crystal	space group	functional	result
PuO2(O2)·4H2O	C2/c	r²SCAN+rVV10	electron effective mass along c 4.4 m0
SrAg2SnSe4	I222, orthorhombic	r²SCAN+rVV10	electron effective mass along the a axis 0.18 m0; conduction-band effective mass along b 0.30 m0; electron effective mass along c 0.44 m0
C8H6BrNS2	P21	r²SCAN+rVV10	conduction-band effective mass along b 3.3 m0; electron effective mass along c 11 m0
FrAuPaTe3	Cmcm, orthorhombic	r²SCAN+rVV10	electron effective mass along the a axis 3.0 m0; electron effective mass along c 32 m0; conduction-band effective mass along b 36 m0
Ba2SrSnSe4	P2/m	r²SCAN+rVV10	conduction-band effective mass along b 0.43 m0; electron effective mass at 4° from [101] 0.46 m0; electron effective mass at 5° from [10−1] 0.52 m0
Cs2CuCl3	C2/c, monoclinic	r²SCAN+rVV10	conduction-band effective mass along b 0.40 m0; electron effective mass at 2° from [101] 0.41 m0; electron effective mass at 10° from [10−1] 0.48 m0
KCaAlH6	P312, trigonal	r²SCAN	in-plane (ab) electron effective mass 0.78 m0; electron effective mass along c 0.37 m0
Tl3Ce2USe6	C2/m	r²SCAN+rVV10	conduction-band effective mass along b 8.9 m0; electron effective mass along the a axis 9.0 m0
RbNaPdF6	P312, trigonal	r²SCAN	in-plane (ab) electron effective mass 27 m0; electron effective mass along c 23 m0
SrNi4P6	C2/c, monoclinic	r²SCAN	electron effective mass at 13° from [101] 0.16 m0; conduction-band effective mass along b 0.73 m0; electron effective mass in a direction tilted 23 degrees from the a axis 0.75 m0
NiCoF4	Cmmm, orthorhombic	r²SCAN+U	electron effective mass along c 7.0 m0
PbCuP2O7	P21/c	r²SCAN	conduction-band effective mass along b 46 m0
Lu2WO6	P2/c, monoclinic	r²SCAN	electron effective mass in a direction tilted 22 degrees from the a axis 2.5 m0; electron effective mass along a direction 22° from the reciprocal axis c* 4.5 m0; conduction-band effective mass along b 12 m0
TaNb3(PO4)6	R3	r²SCAN	in-plane (ab) electron effective mass 18 m0; electron effective mass along c 12 m0
C4H2F2N2O3	P2_12_12_1, orthorhombic	r²SCAN+rVV10	electron effective mass along the a axis 5.8 m0; conduction-band effective mass along b 16 m0; electron effective mass along c 33 m0
C19H12ClF3O3	P-1	r²SCAN+rVV10	electron effective mass in a direction tilted 5 degrees from the a axis 6.5 m0; effective mass of electrons (23° from the normal to the a–c plane) 44 m0